Simulation summary

Ga2In3P4As (R3m), pressure: 4 GPa
functional: PBEsol
electron band mass: 0.08 m0

SnZnBeGeP4 (I-4), sheared by +0.75% between the [001] and [110] axes
functional: LDA
electron band mass: 0.42 m0

SnPbO2 (P4/nmm)
functional: rev-vdW-DF2
electron band mass: 0.31 m0

Si2As2O (Cmc2_1), -2.25% (100) biaxial strain, out-of-plane dimension fixed
functional: PBEsol
electron band mass: 0.35 m0

HfZnCu2S4 (I-4)
functional: PBEsol
electron band mass: 0.57 m0

Sc2Ge2Te5 (P-3m1), (0001) plane strained biaxially by +3%
functional: LDA
electron band mass: 0.70 m0

calcium zirconium oxide (CaZrO3) (P4mm)
functional: r2SCAN+rVV10
electron band mass: 0.68 m0

AgTaO3 (R-3c), -1.5% uniaxial strain along [0001]
functional: revTPSS
electron band mass: 0.45 m0

ordered Cd0.5Zn0.5Te (Pmm2), (001) plane strained biaxially by +1%
functional: PBEsol
electron band mass: 0.06 m0

magnesium sulphide (MgS) (P6_3mc), (11-20) plane strained biaxially by -2.25%
functional: PBEsol
electron band mass: 0.25 m0

Sb4Se3SI4 (Pm), -2% uniaxial deformation along [100]
functional: PBE+D3(BJ)
electron band mass: 0.33 m0

GeSi2N4 (Pm), -0.5% biaxial strain in the (100) plane
functional: GFN1-xTB (tight binding)
remark: doubtful
electron band mass: 1.28 m0

seifertite (silicon dioxide)
functional: PBE
electron band mass: 0.39 m0
experiment: SiO2 (amorphous): electron mass 0.5 m_e (film, tunnelling effective mass, thermally grown thin oxide, Fowler-Nordheim tunnelling)

dimercury dichloride (HgCl) (I4/mmm), (100) plane strained biaxially by +2%
functional: r2SCAN
electron band mass: 0.76 m0

Al3BN4 (P-43m), (001) plane strained biaxially by +3.6%
functional: PBE
electron band mass: 0.51 m0

SnPbF2Cl2 (P4mm)
functional: GLLB-SC
electron band mass: 0.50 m0

ordered Mg0.5Zn0.5Se (Cm), (100) plane strained biaxially by +0.8%
functional: r2SCAN
electron band mass: 0.18 m0

ZnPbSe2 (P3m1), pressure: 4 GPa
functional: PBE
electron band mass: 0.33 m0

TiSiC2 (P3m1)
functional: PBEsol
electron band mass: 0.85 m0

Al2BiSe4 (P4/nnc)
functional: r2SCAN
electron band mass: 0.57 m0

AlGa2As3 (P3m1), (0001) plane strained biaxially by -2.25%
functional: LDA (VWN)
electron band mass: 0.05 m0

Mg2Na2CS (P4mm), (001) plane strained biaxially by +1.5%
functional: PW91
electron band mass: 0.18 m0

Li5PS4Cl2 (Amm2), +0.75% uniaxial deformation along [010]
functional: PBE
electron band mass: 1.25 m0

cubic HfO2 (Fm-3m)
functional: AM05
electron band mass: 0.80 m0